Zr5Cd3 in P4/mmm, (104)-oriented surface by r2SCAN => surface energy 1.49 J/m²